Simulation summary

Within HSEsol, Mn2Ni3Cu (space group P4/mmm) (remark: doubtful: it relaxed to a cell whose proportions differ from the given one's by over 8%) is found to have a calculated E_g of 0.00 eV.
In4PdSb (space group C2/m) was studied in HISS+SOC, where its calculated E_g equals 0.00 eV.
AlBAs2 (space group P-4m2) (-1% equibiaxial strain in (001)) was studied in TM, where its calculated E_g equals 0.49 eV.
AlInCu2O4 (space group P2/m) was studied in BLYP, where its calculated E_g equals 1.19 eV.
ordered GaTe0.75Se0.25 (space group P3m1) (shear strain of +0.75% between the [0001] and [11-20] directions) was studied in PBEsol+D3(BJ), where its calculated E_g equals 0.41 eV.
Al3Sc2 (space group P4/m) was studied in optB88-vdW, where its calculated E_g equals 0.00 eV.
CuRbSe (space group P-6m2) (constrained to the KCuSe lattice) was studied in vdW-DF, where its calculated E_g equals 0.42 eV.
AlMg2NaS4 (space group I-42m) ((100) biaxial strain, ε_∥ = +2.4%, ε_⊥ = 0) was studied in r2SCAN+D3(BJ), where its calculated E_g equals 3.84 eV.